Simulation summary

SnGeSi₆ (P4̄2m, #111) was studied in DFT (PBEsol), where its volume equals 22 Å³/atom.
Within Stillinger-Weber (force field), Hg₂SeTe (R3m, #160) is found to have a volume of 31 Å³/atom.